First-principles data

DD-RSH-CAM gives trigonal AlGa₂ScN₄ [P3m1, No. 156] (-3% biaxial strain in the (0001) plane) a theoretical smallest direct gap of 4.258 eV.
evGW0@r2SCAN predicts that monoclinic HgCdZn₂S₃Se [Pm, No. 6] has a theoretical smallest direct gap of 1.630 eV.